{"compound": "Pr1 Rh2 Si2", "space_group": "#139", "system": "partner: Mg(0001), face: (1 0 3)", "method": "r2SCAN meta-GGA", "adhesion work on the Mg(0001) surface (r2SCAN meta-GGA) [J/m^2]": 1.72}
{"compound": "Ga3 Y1", "space_group": "#194", "method": "r2SCAN meta-GGA", "adhesion work on the Mg(0001) surface (r2SCAN meta-GGA) [J/m^2]": 1.68, "γ_int with Mg(0001) (r2SCAN) [J/m^2]": 0.10, "wetting ratio Wad/2γ with Mg(0001) (r²SCAN)": 1.376}
{"compound": "Ga1 Li2 Mg2", "space_group": "#63", "system": "partner: Mg(0001), face: (1 1 1)", "method": "r2SCAN meta-GGA", "adhesion work on the Mg(0001) surface (r2SCAN meta-GGA) [J/m^2]": 1.20}
{"compound": "C3 Hf4 O1", "space_group": "#65", "method": "r2SCAN meta-GGA", "adhesion work on the Mg(0001) surface (r2SCAN meta-GGA) [J/m^2]": 1.06, "γ_int with Mg(0001) (r2SCAN) [J/m^2]": 1.31, "wetting ratio Wad/2γ with Mg(0001) (r²SCAN)": 0.87}
{"compound": "S4 Sc6 Si1", "space_group": "#63", "method": "r2SCAN meta-GGA", "adhesion work on the Mg(0001) surface (r2SCAN meta-GGA) [J/m^2]": 1.24, "wetting ratio Wad/2γ with Mg(0001) (r²SCAN)": 1.017}
{"compound": "O1 Sc4 Zr1", "space_group": "#12", "system": "partner: Mg(0001)", "method": "r2SCAN meta-GGA", "adhesion work on the Mg(0001) surface (r2SCAN meta-GGA) [J/m^2]": 1.60, "wetting ratio Wad/2γ with Mg(0001) (r²SCAN)": 1.307, "γ_int with Mg(0001) (r2SCAN) [J/m^2]": 0.26}
{"compound": "Si1 Ta2", "space_group": "#140", "system": "partner: Mg(0001), face: (1 0 1)", "method": "r2SCAN meta-GGA", "adhesion work on the Mg(0001) surface (r2SCAN meta-GGA) [J/m^2]": 2.08}
{"compound": "Sc5HfC4", "space_group": "C2/m", "system": "partner: Mg(0001), face: (-1 1 2)", "method": "r2SCAN meta-GGA", "adhesion work on the Mg(0001) surface (r2SCAN meta-GGA) [J/m^2]": 1.21, "wetting ratio Wad/2γ with Mg(0001) (r²SCAN)": 0.99, "γ_int with Mg(0001) (r2SCAN) [J/m^2]": 0.71}
{"compound": "Dy2 Fe1 Ga6", "space_group": "#225", "method": "r2SCAN meta-GGA", "adhesion work on the Mg(0001) surface (r2SCAN meta-GGA) [J/m^2]": 1.60}
{"compound": "Ge1 Sb1 Zr1", "space_group": "#129", "system": "partner: Mg(0001), face: (0 0 1)", "method": "r2SCAN meta-GGA", "adhesion work on the Mg(0001) surface (r2SCAN meta-GGA) [J/m^2]": 1.56, "wetting ratio Wad/2γ with Mg(0001) (r²SCAN)": 1.274, "γ_int with Mg(0001) (r2SCAN) [J/m^2]": -0.09}